At the PBEsol on HSE06 geometries level, an As substitutional on Hf in baddeleyite-type hafnium oxide (spin-1/2 center with charge 0 and roughly C1 symmetry) (remark: this charge is never the stable one) shows a net spin on all the As atoms of 0.30 electrons, a net spin on all the Hf atoms of 0.03 electrons and a net spin on all the O atoms of 0.67 electrons. At the DD-PBE0 on HSE06 geometries level, a complex of a C vacancy and an As substitutional on Si in 4H-silicon carbide (#186) (4H phase, S = 1/2 center at the Si h site and C k site, net charge 0 e, local symmetry close to Cs) shows a net spin on all the As atoms of 0.04 electrons, a net spin on all the C atoms of 0.30 electrons and a net spin on all the Si atoms of 0.67 electrons. According to DD-PBE0 on HSE06 geometries, an As substitutional on Zn in wurtzite zinc oxide (charge state +2, total spin 1/2, approximate point group C3v) (remark: this charge is never the stable one) has a net spin on all the As atoms of 0.21 electrons, a net spin on all the O atoms of 0.70 electrons and a net spin on all the Zn atoms of 0.08 electrons. According to HSE06, As on Zr's site in monoclinic ZrO2 (P21/c) (charge -2, spin 1/2, about C1 symmetry) (remark: this charge is never the stable one) has a net spin on all the As atoms of 0.61 electrons, a net spin on all the O atoms of 0.32 electrons and a net spin on all the Zr atoms of 0.07 electrons. At the HSE06 level, a complex of interstitial H and an As vacancy in cubic gallium arsenide (spin-1/2 center with charge -1 and roughly C1 symmetry) (remark: this charge is never the stable one) shows a net spin on all the As atoms of 0.35 electrons, a net spin on all the Ga atoms of 0.58 electrons and a net spin on all the H atoms of 0.07 electrons. According to DD-PBE0 on HSE06 geometries, a complex of a N vacancy and an As substitutional on N in wurtzite gallium nitride (#186) (q = 0, S = 1/2, approximate Cs symmetry) has a net spin on all the As atoms of 0.00 electrons, a net spin on all the Ga atoms of 0.63 electrons and a net spin on all the N atoms of 0.37 electrons. According to HSE06, a complex of a C substitutional on Si and an As substitutional on Si in low quartz (silica) (spin-1/2 center with charge 0 and roughly C1 symmetry) (remark: this charge is never the stable one) has a net spin on all the As atoms of 0.38 electrons, a net spin on all the C atoms of 0.00 electrons, a net spin on all the O atoms of 0.61 electrons and a net spin on all the Si atoms of 0.01 electrons. At the r2SCAN on HSE06 geometries level, the As–vacancy pair in diamond cubic silicon (#227) (q = 0, S = 1/2, approximate Cs symmetry) shows a net spin on all the As atoms of 0.01 electrons and a net spin on all the Si atoms of 0.99 electrons. According to PBEsol on HSE06 geometries, an As substitutional on N in beta-silicon nitride (q = -1, S = 1/2, 3-fold coordinated N site with a mean Si–N distance of 1.74 Å, approximate C1 symmetry) (remark: this charge is never the stable one) has a net spin on all the As atoms of 0.01 electrons, a net spin on all the N atoms of 0.37 electrons and a net spin on all the Si atoms of 0.62 electrons.